DFT results

## AlBAs$_{2}$ in P1, no. 1, neutral Al on the B site (AlB) (site 1 of 3), vs. pure elements, 24 atoms/cell
PBEsol results
formation energy: -0.49 eV

## Ba3AlSn2O9 in P-3m1, neutral Ba vacancy (site 1 of 2), 30-atom cell, from the pure elements
r2SCAN+SOC results
remark: doubtful: it includes the strain energy of another functional's geometry
formation energy: 10.33 eV

## Sn$_{3}$GeSi$_{10}$ in Cm, no. 8, neutral H interstitial (H$_{i}$), vs. pure elements, 42 atoms/cell
PBEsol results
formation energy: 0.51 eV

## SrLaRu2Ge2 in P4mm, neutral Ru-on-La antisite, 24-atom cell, from the pure elements
r2SCAN+SOC results
remark: doubtful: it includes the strain energy of another functional's geometry
formation energy: 4.10 eV